Calculated properties

formula	space group	theory	magnetic moment per atom [μB per atom]
Ni2ZnGe	Fm-3m	DFT-r2SCAN	0.00
thallium hexafluoroarsenate	R-3m	DFT-r2SCAN	0.00